| compound | system | theory | remark | result |
|---|---|---|---|---|
| gaseous CH3F⁺ | doublet, cation of: fluoromethane | ωB97X-D3(BJ) | - | ZPE 0.909 eV; lowest normal-mode frequency (harmonic) 803 1/cm; ω_max (harmonic) 3210 1/cm |
| isolated Sb atom on a suspended pristine 1H-MoS₂ monolayer | activated state for permeation through the membrane | r2SCAN+rVV10 | - | absolute out-of-plane displacement from the sheet mid-plane 0.29 angstrom; Bader charge on the Sb atom 0.75 e; Hirshfeld-partitioned spin magnetization on Sb 0.04 μ_B; total spin magnetic moment 1 μ_B; closest Sb–S distance 2.35 angstrom; closest Sb–Mo distance 2.49 angstrom |
| amorphous phase of In-Ga-Zn-O with 1:3:2 cation stoichiometry | In atom (bonded to 5 O at 2.03 to 2.25 Å), sample 5, generated by quenching, no defect introduced | LAK on r2SCAN geometries | such values missed their lab check, which had only other elements; a learned potential made the glass | C_Q(¹¹⁵In) -180 MHz |
| α-quartz SiO₂(0001) with a surface concentration of geminal silanols of 9.7 × 10¹⁴ cm⁻² | ordered monolayer of the silanetriol C12H25F3O3Si (O-H* + R-Si(OH)3 → O-Si(OH)2R* + H2O, R = 12,12,12-trifluorododecyl), 4.87 molecules/nm², 1 per cell | r2SCAN+rVV10 on rev-vdW-DF2 geometries | this kind of calculation missed its lab check; such changes were mostly too negative; the silanes aren't cross-linked; includes a rearrangement of the surface | work function change upon coating (vacuum level shift, no band bending) 0.40 eV |
| polar orthorhombic (Pca21) Hf0.5Zr0.5O2 | clamped to the polar phase's (001) plane at +3% biaxial strain, in its own lowest orientation, one quasi-random Hf16Zr16O64 cell | r2SCAN+rVV10 | - | effective coordination of Hf atoms 6.5; average bond distance of Hf to its bonded neighbors 2.141 angstrom; effective coordination of Zr atoms 6.5; average bond distance of Zr to its bonded neighbors 2.155 angstrom; effective coordination of O atoms 3.3; average bond distance of O to its bonded neighbors 2.148 angstrom |
| bare (010) surface of NiSi (space group Pnma, b < a and b < c) | O atom (bonded to W, and to Si of the surface) of intact adsorbed WOCl4, adsorption density 0.89 nm⁻² | r2SCAN ΔSCF on r2SCAN+rVV10 geometries | its lab check passed, but had no case like this; the thin slab distorts; the surface is metastable, as it has a lower form; at best metastable, as a reacted form is lower | O 1s core-electron binding energy (CEBE) from E_F on a scale anchored to one measured line 531.01 eV |
| gas-phase reaction InMe2(SiH3) → InMe2 + SiH3 | - | a collision-limit estimate on CCSD(T)//PBE0-D3(BJ) | not checked against measurements | upper limit of log10 k∞ (k∞ in s⁻¹) at 200 °C -11.3; upper limit of log10 k∞ (k∞ in s⁻¹) at 300 °C -6.3; upper limit of log10 k∞ (k∞ in s⁻¹) at 400 °C -2.8 |
| e + AlCl₂Br → Br + AlCl₂+ + 2e (dissociative ionization, gas phase) | - | r2SCAN-D4//ωB97X-D3(BJ) | not checked against measurements | reaction threshold energy from thermochemistry at 0 K 12.15 eV |